DFT results

Compound & System & Functional & Remark & Stable charge from the valence band maximum to the conduction band minimum of Si0.25Ge0.75 [e] \\
\hline
Ge dangling bond (backed by two Si and one Ge) with added SH near the interface of SiO2 on relaxed Si0.25Ge0.75(001) & 1.4 angstroms inside the Si0.25Ge0.75 from interface 1 & r2SCAN & one site in one model; shallow levels aren't counted; a lower structure may be missing; its depth differs with its charge & 0.00 \\